Computed values

Formula  Symmetry  Case  Functional  Remark  Mean atomic volume [A^3/atom]
ScC2  #12  -  GGA-PBEsol  -  10.9
B7As3Sb4  #146  -1.2% isotropic strain within the (0001) plane  GGA-PBEsol  -  15.6
Ti8Ir3Ag  #123  -  r²SCAN  -  15.8
Eu3Bi2  #167  -  MACE-MPA-0 (machine-learned potential)  doubtful: it relaxed to a cell whose proportions differ from the given one's by over 8%  44.3
GeIrF6  #148  -  SevenNet-l3i5 (machine-learned potential)  -  12.7
RbZnCdBO3Cl2  #146  P = 0.5 GPa  GGA-PBEsol  -  22.6
Fe2Co3Pt2Ni  Amm2  -  PET-OMat-S (machine-learned potential)  -  12.4
TaVSi  P-62m  -  PET-OMat-S (machine-learned potential)  -  14.8
CaLaGaSn  #38  -  r2SCAN+SOC  -  29.4
MgV2O5  #63  -  r²SCAN  -  12.6
LaBaO2Br  #107  -  revTPSS  -  24.1
V4Fe7RhSi4  #215  -  GGA-PBEsol  -  11.1
SrAuO2  P4/mmm  -  LAK  -  15.8
Ga2B2P3Sb  R3m  +4.5% biaxial strain in the (0001) plane  r²SCAN  -  18.9
TiRu5Al4  P4/mmm  at 10 GPa  MS-PBEl  -  13.0
ordered W0.25Mo0.75Se2  #187  -3% isotropic strain within the (0001) plane  r2SCAN+D3(BJ)  -  19.6